First-principles data

GGA-PBEsol run on ordered Sc0.75In0.25N (C2/c), +3% biaxial strain in the (001) plane, other dimensions held finished: electron effective mass m* = 0.41 m0